We ran LAK on r2SCAN geometries on a Ga atom (bonded to 4 O; to 5 O without the defect; 3.98 Å from the defect) at an O vacancy (charge +2; the missing O was bonded to 3 Ga; nearest metals Ga at 2.4 Å, Ga at 2.5 Å, Ga at 2.7 Å, Ga at 3.1 Å and Ga at 3.7 Å) in amorphous Ga2O3 (remark: such values missed their lab check; a learned potential made the glass; includes a lasting rearrangement of the glass) and found that its ⁷¹Ga QCC (C_Q) is 30.5 MHz.